Simulation summary

Q: What does HSE06 give for K₂HgSe₂ (I4/mmm, No. 139)?
A: The computed E_gap is 2.5 eV.